Task: estimate the r²SCAN result for niobium tungsten boride (NbWB2) (#26).
Answer: mean net atomic charge of Nb from Bader analysis 1.26 e, mean net atomic charge of W from Bader analysis 0.63 e and mean net atomic charge of B from Bader analysis -0.95 e

Task: estimate the r²SCAN result for Y4CoAl (C2/c).
Answer: magnetic moment per atom 0.00 Bohr magnetons per atom

Q: What does r2SCAN+rVV10 give for BaYSe2F (P4/mmm)?
A: The splitting of the top two valence bands is 1.23 eV.

Task: estimate the r²SCAN result for LaS2H (#11).
Answer: n(La 5d) per atom summed over filled states 1.7, n(La 4f) per atom summed over filled states 0.2, La 4f-band center vs. VBM (occupied states) -0.97 eV, n(H 1s) per atom summed over filled states 0.5, H 1s-band center vs. VBM (occupied states) -4.74 eV and n(S 3p) per atom summed over filled states 4.7

Q: What does r²SCAN give for BaNiCuZn intermetallic (#160)?
A: The V/N is 21.4 Å³ per atom.

Task: estimate the r2SCAN+U+rVV10 result for potassium thallium titanium bromide (K2TlTiBr6) (#2).
Answer: magnetic moment per atom 0.10 Bohr magnetons per atom

Q: What does r²SCAN give for lanthanum ruthenium silicide (LaRu2Si2) (#139)?
A: The dNN(Ru–Si) is 2.38 angstrom and the dNN(La–Ru) is 3.27 angstrom.

Q: What does r2SCAN+rVV10 give for sodium telluride (NaTe6) (#15)?
A: The nearest-neighbour Te–Te distance is 2.83 angstrom and the dNN(Na–Te) is 3.39 angstrom.

Q: What does r2SCAN+rVV10 give for GeVTe4 (#36)?
A: The n(Ge 4s) per atom summed over filled states is 1.6, the Ge 4s-band center vs. VBM (occupied states) is -8.23 eV, the n(Ge 4p) per atom summed over filled states is 2.5, the n(V 3d) per atom summed over filled states is 3.9, the V 3d-band center vs. VBM (occupied states) is -1.48 eV and the n(Te 5s) per atom summed over filled states is 1.8.

Task: estimate the r²SCAN result for CaAuGa3 intermetallic (#107).
Answer: width of the photon-energy range with hyperbolic dispersion 0.00 eV and interband ε2 averaged over 800–2500 nm 18

Task: estimate the r²SCAN result for Li4Y3InS8 (R-3m).
Answer: dNN(In–S) 2.67 angstrom, dNN(Li–S) 2.70 angstrom and dNN(Y–S) 2.71 angstrom

Q: What does r²SCAN give for Ca2Pd2Ge3 (Cmcm)?
A: The abs. cross section per particle volume (small sphere in water, 400–700 nm) is 15 μm²/μm³ and the abs. cross section per particle volume (small sphere in water, 700–1350 nm) is 6.8 μm²/μm³.